DFT results

With SOGGA, we obtain for neutral C in an interstitial position (C_i) in ZnNb3 (Pm-3n, #223) (32-atom cell) a density of electronic states g(E) within roughly 0.4 eV on either side of the Fermi level of 1.067 states/eV per atom.

With PBEsol, we obtain for C substituting for N in In5N2As3 (Cm) (1 in 6) a density of electronic states g(E) within roughly 0.4 eV on either side of the Fermi level of 0.154 states/eV per atom.

Calculations on Zr on the Ti site (Zr_Ti) (14-fold site) in NiMo2Ti3 (P4/mmm, #123) (8.33% Zr) with r²SCAN yield a density of electronic states g(E) within roughly 0.4 eV on either side of the Fermi level of 1.055 states/eV per atom.

With SevenNet-0 (machine-learned potential), we obtain for Ti3MoCo2SiGe2 (Pm) a heat of formation of -0.68 eV per atom.